DFT results

According to DFT-PBEsol, S diffusion along the Rh(111)/Si-terminated 3C-SiC(111) coincidence interface (surface cell ratio 4:3, misorientation 30°, ε1 = 0.7% and ε2 = 0.7% in SiC) (remark: the same calculation in r2SCAN missed its lab check; an idealized interface) has a S–V pair migration energy along [-101] (Rh sites) of 0.99 eV, a S–V pair migration energy along [1-21] (Rh sites) of 0.99 eV, an E_m(S_i) along [-101], interstitial or interstitialcy of 1.31 eV and an E_m(S_i) along [1-21], interstitial or interstitialcy of 1.31 eV.